Calculated properties

[DFT (r2SCAN)] SbPO4 in Cmcm, #63: formation energy = -2.0 eV atom⁻¹
[DFT (r2SCAN)] TiRuRhIr in Pmmm: formation energy = -0.6 eV atom⁻¹
[r2SCAN+rVV10] HoZrSb in I4/mmm, #139: formation energy = -0.9 eV atom⁻¹
[DFT (r2SCAN)] Sr2AgIn5 in Cmcm, #63: formation energy = -0.4 eV atom⁻¹
[DFT (r2SCAN)] LaRh in Pnma, #62: formation energy = -0.8 eV atom⁻¹; vs experiment: LaRh (Cmcm): formation enthalpy -113 kJ/mol, or -0.584 eV/atom (298 K, high temperature calorimetry)
[DFT (r2SCAN)] BaCa2MgPt in P4/mmm, #123: formation energy = -0.5 eV atom⁻¹
[r2SCAN+U] BaGdAgFeO5 in P4mm: formation energy = -2.3 eV atom⁻¹
[DFT (r2SCAN)] Nb6V2W in P-1, #2: formation energy = 0.0 eV atom⁻¹